We ran HISS on an O vacancy near the interface of amorphous Al2O3 on monolayer MoS2 (1.5 Å into the amorphous Al2O3 from interface 1, at a site bonded to 3 Al) (remark: one site in one model; shallow levels aren't counted; includes a wider rearrangement of the stack; a lower structure may be missing) and found that its most stable charge state from VBM to CBM of ML MoS2 is 2 e.